HSE06@PBE run on ordered Al0.25Ga0.75P [P-43m, No. 215], -1.2% (001) biaxial strain finished: calculated band-gap energy = 2.13 eV
SevenNet-l3i5 (machine-learned potential) run on TiMo [Cmmm, No. 65] finished: mean atomic volume = 16.1 Å³ per atom